First-principles data

P hopping along O-Si⁴⁺-O at a Si(110)/SiO2 interface, model C (around 20: Si-O-Si 137° and 133°); PET-MAD (a learned potential); defect formation energy E_form, taking the atom in crystalline silicon as the reference 4.09 eV; ΔE of the hop 0.654 eV
Si diffusion step along Si(0)-Si(II)-O at the Si(111)-SiO2 boundary (structure A, entry 9, 2.35 Å Si-Si bond, 130° Si-O-Si angle); PET-MAD (a learned potential); defect formation energy E_form, taking the atom in crystalline silicon as the reference 3.19 eV; ΔE of the hop -0.178 eV